First-principles data

## B20 osmium monosilicide, on the r2SCAN structure
AFQMC results
cohesive energy per atom: 7.13 eV atom⁻¹

## spinel cobalt(II,III) oxide
r2SCAN+rVV10 results
cohesive energy per atom: 5.18 eV atom⁻¹
expt.: cohesive energy 3162 kJ/mol (298.15 K, atomisation enthalpy at 298 K)

## cerussite (lead carbonate)
r2SCAN+rVV10 results
cohesive energy per atom: 5.40 eV atom⁻¹
expt.: cohesive energy 2358.3 kJ/mol (298 K)

## Cu1 In3 K2 Se6 (space group C2/c)
r²SCAN results
cohesive energy per atom: 3.26 eV atom⁻¹

## CaZn2P2 (space group P-3m1)
r²SCAN results
cohesive energy per atom: 3.21 eV atom⁻¹

## A15 Ti3Ir (space group Pm-3n)
r²SCAN results
cohesive energy per atom: 5.89 eV atom⁻¹

## Ni2TiIn (space group Fm-3m)
r²SCAN results
cohesive energy per atom: 4.45 eV atom⁻¹

## α-gallium fluoride, on the r2SCAN structure
diffusion Monte Carlo results
cohesive energy per atom: 4.48 eV atom⁻¹
expt.: cohesive energy 4.35 eV per atom (heats of formation)

## AlCl3 (space group C2/m)
r²SCAN results
cohesive energy per atom: 3.65 eV atom⁻¹
expt.: cohesive energy 3.59 eV per atom (heats of formation)

## manganese metasilicate clinopyroxene
r²SCAN results
cohesive energy per atom: 5.88 eV atom⁻¹

## S11 Ta2 Tl4 (space group P-1)
r2SCAN+rVV10 results
cohesive energy per atom: 4.19 eV atom⁻¹

## alpha-lithium oxide, on the r2SCAN structure
AFQMC results
cohesive energy per atom: 4.02 eV atom⁻¹
expt.: cohesive energy 4.0355 eV per atom (cubic, 0 K)

## In4 P6 S18 (space group P21/c)
r2SCAN+rVV10 results
cohesive energy per atom: 3.61 eV atom⁻¹

## C11b Hf2Cu
r²SCAN results
cohesive energy per atom: 5.69 eV atom⁻¹

## nickel (Ni)
r²SCAN results
cohesive energy per atom: 4.65 eV atom⁻¹
expt.: cohesive energy 101 kcal/mol (fcc)

## spinel MnV2O4
r²SCAN results
cohesive energy per atom: 5.89 eV atom⁻¹

## S1 Se1 Zr1 (space group P3m1)
r2SCAN+rVV10 results
cohesive energy per atom: 5.60 eV atom⁻¹

## rutile ZnF2 (space group P42/mnm)
r²SCAN results
cohesive energy per atom: 3.67 eV atom⁻¹
expt.: cohesive energy 244.8 kcal/mol, or 3.539 eV per atom (298 K, atomization enthalpy)

## Ce1 Rh3 (space group Pm-3m)
r²SCAN results
cohesive energy per atom: 5.73 eV atom⁻¹

## alpha-V2O5 (space group Pmmn)
r²SCAN results
cohesive energy per atom: 5.83 eV atom⁻¹
expt.: cohesive energy 5.56 eV per atom

## Fe4 O5 (space group Cmcm)
r²SCAN results
cohesive energy per atom: 5.16 eV atom⁻¹

## Al1 Ge1 Na1 (space group P4/nmm)
r2SCAN+rVV10 results
cohesive energy per atom: 3.23 eV atom⁻¹

## B33 ZrNi, on the r2SCAN structure
RPA results
cohesive energy per atom: 5.54 eV atom⁻¹
expt.: cohesive energy 5.88 eV per atom (B33 (CrB type))

## trinickel phosphide (Ni3P) (space group I-4)
r2SCAN+rVV10 results
cohesive energy per atom: 5.02 eV atom⁻¹